formula, space group, system, method, remark, surface energy γ [J m-2], experiment
(11-20)-oriented Ti2CN surface, #166, 6.1 Å film, PET-MAD-S 1.6 (machine-learned potential), -, 3.44, -
(1 1 1)-oriented L12 Ni3Fe surface, -, 8.1 Å film, DFT (PBEsol), -, 2.38, -
fcc Ca, Fm-3m, "(110) surface, 7.8 Å film", MEAM (force field), -, 0.48, -
Mg4ZnO5, Immm, "(001) surface, 22.4 Å film", MACE-MPA-0 (machine-learned potential), -, 1.97, -
(1 0 0)-oriented LaSi2NbO8 surface, #119, 3.5 Å film, DFT (PBE), -, 0.70, -
(1 1 1)-oriented Rh surface, #225, 6.5 Å film, DFT (PBEsol), -, 2.43, -
zinc-blende CdS, F-43m, "(110) surface, 14.5 Å film", PBE+D3, doubtful: it includes the strain energy of another functional's geometry, 0.57, -
(1 1 0)-oriented zincblende TiC surface, -, 10.0 Å film, DFT (PBEsol), doubtful: it includes the strain energy of another functional's geometry, 2.04, TiC (Fm-3m): mean surface energy 1.19 J/m² (polycrystal)